LiNiO2 (space group P4/mmm), +1.5% biaxial strain in the (110) plane
functional: r2SCAN meta-GGA
total magnetic moment per atom: 0.40 μB/atom

TaV2MoO6 (space group R3)
functional: DFT (PBEsol)
remark: doubtful
total magnetic moment per atom: 0.30 μB/atom

tetragonal strontium iron oxide (SrFeO2) (space group P4/mmm), +2.4% biaxial strain in the (001) plane, other dimensions held
functional: DFT (PBE)
total magnetic moment per atom: 0.79 μB/atom

monoclinic MnLiOF2 (space group C2/c)
functional: PBE+U
total magnetic moment per atom: 0.80 μB/atom